Computed values

| Crystal | Symmetry | Functional | Remark | Energy of mixing ΔE_mix (reference states: Cd2HgSTe2 and Cd2HgSeTe2, both in space group Imm2) [meV per atom] |
|---|---|---|---|---|
| Cd4Hg2SeSTe4 | C2 | rSCAN | doubtful: it includes the strain energy of another functional's geometry | -0.182 |